DFT results

| compound | space group | functional | ΔE(VB1–VB2) [eV] |
|---|---|---|---|
| rhombohedral Ca3SeO6 | R-3 | r²SCAN | 0.01 |
| tetragonal ThNAt | P4/nmm | r2SCAN+rVV10 | 0.00 |
| orthorhombic barium trisulfide | Aea2 | r2SCAN+rVV10 | 0.84 |
| monoclinic Ca2TeO5 | C2/c | r²SCAN | 0.00 |